According to r2SCAN, the (1 0 0) NiZnSb surface (space group F-43m) (Ni termination above ZnSb) has an E_vac − E_F of 4.1 eV.
At the r2SCAN level, the (1 1 0) YAl2 surface (space group Fd-3m) (Al termination above YAl) shows an E_vac − E_F of 4.4 eV.
According to r2SCAN, the (0001) Sc5Bi3S surface (space group P6_3/mcm) (Sc (out of Sc2S) termination above Sc3Bi3) has an E_vac − E_F of 2.9 eV.
According to r2SCAN, the (1 1 0) Y6In2N surface (space group Fm-3m) (2 Y termination above Y2In2N) has an E_vac − E_F of 3.2 eV.